Computed values

* RuMnGdGe2 [#119]: DFT (PBEsol) enthalpy of formation -0.61 eV atom⁻¹
* AgBaN [#15]: r2SCAN meta-GGA ⟨d⟩ from the Ag site to its 2 NNs 2.109 angstrom
* Pd2Co3Ni2 [#12]: r2SCAN meta-GGA net magnetic moment μ 1.12 μB/atom
* Ti2NbPt3 [Amm2]: BEEF-vdW (remark: doubtful: it includes the strain energy of another functional's geometry) enthalpy of formation -0.47 eV atom⁻¹
* Sc3BiSeS5 [P21/m]: MACE-MPA-0 (machine-learned potential) volume per atom 21.7 A^3/atom
* Zn3Ru2Y [#191]: HSE06 hybrid DFT C33 264.1 GPa, C44 57.74 GPa, Hill-averaged Poisson ratio 0.393, polycrystalline longitudinal sound velocity 4.602 km/s, v_t (polycrystal) 1.931 km/s, Debye temperature derived from elastic moduli 255.2 K
* B6PBi3Sb2 [#156], +1.6% [1-100] uniaxial strain: HSE06 hybrid DFT volume per atom 18.1 A^3/atom
* ordered In2CS0.5Se0.5 [#82]: SOGGA lowest zone-center optical phonon frequency (negative if imaginary) 63.36 cm^-1
* RuFeCa3Se8 [#160]: DFT-LDA net magnetic moment μ 0.28 μB/atom
* C18H10Te2 [#14]: DFT-LDA m_e* 6.10 m_0
* VNb2Ta3As3P3 [#5], +4.5% [001] uniaxial strain: DFT (PBEsol) strain energy 29.23 meV/atom, stress along the uniaxial loading direction (positive for tension) 12.65 GPa
* Al4Co5Ti3 [#25], (010) plane strained biaxially by +4.5%: DFT (PBEsol) net magnetic moment μ 0.01 μB/atom
* γ-germanium monotelluride: r²SCAN+rVV10 maximum first-shell Ge–neighbour separation r_max 3.160 angstrom
* AlWO4 [#12], (001) plane strained biaxially by -1.2%: DFT (PBEsol) strain energy 3.831 meV/atom, mean biaxial stress (tension positive) -4.895 GPa
* Cu4I3Cl [P-43m]: DFT-LDA calculated VBM–CBM gap 0.77 eV
* ordered ZrTe0.5Se0.5 [#2]: PET-OMat-S (machine-learned potential) enthalpy of formation -1.05 eV atom⁻¹